Simulation summary

Calculations on gaseous NiBr2 (name: nickel dibromide) with ωB97M-V//ωB97X-D3(BJ) yield a Ni 3d character of the added electron's orbital in the geometry-optimised anion of 88 %, a Br 4p character of the added electron's orbital in the geometry-optimised anion of 12 % and a r.m.s. radius of the attached electron's orbital in the geometry-optimised anion of 1.2 Å.